Q: What does r2SCAN meta-GGA give for Mn₃V₅ [#123]?
A: The mean net atomic charge of V from Bader analysis is 0.45 e and the mean net atomic charge of Mn from Bader analysis is -0.75 e.

Q: What does r²SCAN+rVV10 give for YIn3Se4 [R-3m]?
A: The minimum In–Se interatomic distance is 2.80 Å and the minimum Y–Se interatomic distance is 2.86 Å.

Task: estimate the r2SCAN meta-GGA result for In₂AuPd₈ [#12].
Answer: average volume per atom 16.0 Å³ per atom

Q: What does r²SCAN+rVV10 give for C₈H₁₂MnN₂O₄S [#26]?
A: The conduction-band density-of-states effective mass is 6.0 mₑ, the conduction band effective density of states N_c at 300 K is 3.7e+20 per cm³, the ΔE to next CB (same spin) is 0.00 eV, the m_h* is 9.6 mₑ, the valence band DOS mass is 8.7 mₑ and the valence band effective density of states N_v at 300 K is 6.4e+20 per cm³.

Q: What does r2SCAN meta-GGA give for Sc4AuC2As [P-6m2]?
A: The Sc 3d partial density of states at the Fermi level per eV per Sc atom is 0.69, the Au 5d partial density of states at the Fermi level per eV per Au atom is 0.034, the C 2p partial density of states at the Fermi level per eV per C atom is 0.086, the As 4s partial density of states at the Fermi level per eV per As atom is 0.004 and the As 4p partial density of states at the Fermi level per eV per As atom is 0.64.

Task: estimate the r2SCAN meta-GGA result for CuPtSi [#216].
Answer: ε′(633 nm) -16 and imaginary relative permittivity (2nk) at 633 nm 3.7

Q: What does r2SCAN meta-GGA give for CuCaAs [#194]?
A: The stiffness coefficient c11 is 180 GPa, the stiffness coefficient c12 is 49.3 GPa, the stiffness coefficient c13 is 30.6 GPa, the stiffness coefficient c33 is 93.8 GPa and the stiffness coefficient c44 is 39.0 GPa.

Q: What does r²SCAN+rVV10 give for C₁₆H₂₀Cl₂NiO₁₀ [#2]?
A: The B_0 is 16 GPa.

Q: What does r²SCAN+rVV10 give for SnAlInF₆ [#8]?
A: The B_0 is 27 GPa.

Q: What does r2SCAN meta-GGA give for CoHfBN [#129]?
A: The average volume per atom is 9.9 Å³ per atom.

Task: estimate the r²SCAN+rVV10 result for AgTl₄Na₃Cl₈ [#166].
Answer: minimum Ag–Cl interatomic distance 2.79 Å, minimum Na–Cl interatomic distance 2.80 Å and minimum Tl–Cl interatomic distance 3.16 Å

Q: What does r2SCAN meta-GGA give for AlTiGe [#63]?
A: The Ti 3d partial density of states at the Fermi level per eV per Ti atom is 0.81, the Al 3p partial density of states at the Fermi level per eV per Al atom is 0.18, the Ge 4s partial density of states at the Fermi level per eV per Ge atom is 0.035 and the Ge 4p partial density of states at the Fermi level per eV per Ge atom is 0.071.